Task: estimate the CCSD(T)//ωB97X-D3(BJ) result for the gas-phase dissociative ionization e⁻ + GeMeCl2 → GeMeCl + Cl⁺ + 2 e⁻ (remark: not checked against measurements).
Answer: Eth (thermochemical, 0 K) 15.46 eV

Q: What does ωB97M-V//ωB97X-D3(BJ) give for the gas-phase ion-pair formation e⁻ + CdMe2 → CdMe⁺ + CH3⁻ + e⁻ (remark: not checked against measurements)?
A: The Eth (thermochemical, 0 K) is 9.70 eV.

Task: estimate the PBE0-D3(BJ)//ωB97X-D3(BJ) result for the gas-phase electron–AlF3 collision process yielding the AlF2⁺ fragment ion, a neutral F atom and 2 free electrons (remark: not checked against measurements).
Answer: Eth (thermochemical, 0 K) 15.16 eV

Q: What does PBE0-D3(BJ)//ωB97X-D3(BJ) give for the gas-phase dipolar dissociation e⁻ + AlH3(PH3) → AlH3⁻ + PH3⁺ + e⁻ (remark: not checked against measurements)?
A: The Eth (thermochemical, 0 K) is 9.89 eV.

Q: What does r²SCAN-D4//ωB97X-D3(BJ) give for the gas-phase dissociative ionization e⁻ + Te(SiMe3)F → TeF + SiMe3⁺ + 2 e⁻ (remark: not checked against measurements)?
A: The Eth (thermochemical, 0 K) is 9.01 eV.

Q: What does r²SCAN-D4//ωB97X-D3(BJ) give for the gas-phase dissociative ionization e⁻ + GaCpMe2 → GaMe2⁺ + Cp + 2 e⁻ (remark: not checked against measurements)?
A: The Eth (thermochemical, 0 K) is 8.83 eV.

Task: estimate the r²SCAN-D4//ωB97X-D3(BJ) result for the gas-phase ion-pair formation e⁻ + Cu(OMe)2 → Cu(OMe)⁻ + OCH3⁺ (rearranged) + e⁻ (remark: not checked against measurements; the double hybrid and the other functionals disagree).
Answer: Eth (thermochemical, 0 K) 9.22 eV

Task: estimate the ωB97M-V//ωB97X-D3(BJ) result for the loss of F⁻ from CH2F on gas-phase electron attachment to leave neutral CH2 (remark: not checked against measurements).
Answer: Eth (thermochemical, 0 K) 1.83 eV

Task: estimate the PBE0-D3(BJ)//ωB97X-D3(BJ) result for the gas-phase dissociative electron attachment e⁻ + CuHCl → CuH⁻ + Cl (remark: not checked against measurements).
Answer: Eth (thermochemical, 0 K) 2.08 eV

Q: What does B2GP-PLYP-D3(BJ)//ωB97X-D3(BJ) give for the fragmentation of an isolated ZrCl4(C2H4) molecule into ZrCl4⁻ and C2H4 upon electron attachment (remark: not checked against measurements)?
A: The Eth (thermochemical, 0 K) is -1.28 eV.

Task: estimate the B2GP-PLYP-D3(BJ)//ωB97X-D3(BJ) result for the gas-phase electron–POF2 collision process yielding the PF2⁺ fragment ion, a neutral O atom and 2 free electrons (remark: not checked against measurements).
Answer: Eth (thermochemical, 0 K) 13.93 eV

Task: estimate the ωB97M-V//ωB97X-D3(BJ) result for the gas-phase dissociative electron attachment e⁻ + SnMe(OH)3 → Sn(OH)3 + CH3⁻ (remark: not checked against measurements).
Answer: Eth (thermochemical, 0 K) 2.89 eV